Simulation summary

[HSE06] trigonal Sc2InN3 [P-3m1], (10-10) slab, t_film = 11.1 Å: calculated band gap = 0.84 eV
[PBEsol] TiO2-B, (100) slab, t_film = 11.7 Å: calculated band gap = 2.79 eV; vs experimental value: TiO2 (TiO2 (B), C2/m): band gap 3.0 eV (n-type)
[PBE] hexagonal TaInSe2 [P-6m2], (11-20) slab, t_film = 5.1 Å: calculated band gap = 0.00 eV
[HSE06@PBE] monoclinic In2Ga2AlAs5 [Cm], (010) slab, t_film = 6.1 Å: calculated band gap = 0.85 eV